Calculated properties

Formula & Symmetry & Theory & Result \\
\hline
silver copper chloride (AgCu$_{5}$Cl$_{12}$) & P$\bar{1}$ & r2SCAN+rVV10 & energy above hull 21 meV/atom; cohesive energy 2.94 eV/atom; density 3.68 g/cm³ \\
La$_{6}$S$_{2}$Se$_{3}$Te & C2/m & r2SCAN+rVV10 & width of hyperbolic range 0.00 eV; mean interband ε2 from 800 to 2500 nm 12 \\
BrCClTb$_{2}$ & P3m1 & r2SCAN+rVV10 & energy of formation -1.7 eV/atom \\
Cs3La3ZrSe8 & R-3m & r2SCAN+SOC & r2SCAN gap with the coupling 1.89 eV \\
MgPu2O8 & C2/m & HSE06 hybrid DFT & calculated band gap 3.1 eV \\
tantalum cobalt boride (TaCo$_{2}$B) & P2$_{1}$/c & r2SCAN meta-GGA & log moment slope with log volume 3.21; hydrostatic bulk modulus 264 GPa \\
Mn3Ni4Al & I4/mmm & r2SCAN meta-GGA & electrons per atom (filled shells, Mn 3d) 5.6; band centre from the Fermi level (filled shells, Mn 3d) -3.01 eV; electrons per atom (filled shells, Ni 3d) 8.8; band centre from the Fermi level (filled shells, Ni 3d) -2.67 eV; electrons per atom (filled shells, Al 3p) 2.8; band centre from the Fermi level (filled shells, Al 3p) -4.10 eV \\
ZrTi$_{2}$Al intermetallic & P4/mmm & r2SCAN meta-GGA & mean Bader charge (Zr) 0.37 e; mean Bader charge (Ti) 0.48 e; mean Bader charge (Al) -1.33 e \\
zinc manganese oxide (Zn$_{3}$Mn$_{2}$O$_{7}$) & Cmc2$_{1}$ & r2SCAN+U & electrons per atom (filled shells, Zn 3d) 9.9; band centre from the valence band top (filled shells, Zn 3d) -4.43 eV; electrons per atom (filled shells, Mn 3d) 4.8; band centre from the valence band top (filled shells, Mn 3d) -4.09 eV; electrons per atom (filled shells, O 2p) 5.1; band centre from the valence band top (filled shells, O 2p) -2.99 eV \\
SrAg$_{9}$Zn$_{3}$ intermetallic & C2/m & r2SCAN meta-GGA & states at the Fermi level per eV per atom of its element (Sr 4d) 0.61; states at the Fermi level per eV per atom of its element (Ag 4d) 0.039; states at the Fermi level per eV per atom of its element (Zn 3d) 0.006 \\
Li3Pr2(BO3)3 & P21/c & r2SCAN meta-GGA & electrons per atom (filled shells, Pr 5d) 1.1; band centre from the valence band top (filled shells, Pr 5d) -2.96 eV; electrons per atom (filled shells, B 2p) 1.0; band centre from the valence band top (filled shells, B 2p) -4.25 eV; electrons per atom (filled shells, O 2p) 5.0; band centre from the valence band top (filled shells, O 2p) -2.49 eV \\
CaLaAl intermetallic & R$\bar{3}$m & r2SCAN meta-GGA & plasmonic quality −ε1/ε2 at 633 nm 0.13; sunlight absorbed by an opaque piece 42 %; daylight through a 10 nm film 20 %; width of hyperbolic range 0.00 eV; mean interband ε2 from 800 to 2500 nm 30 \\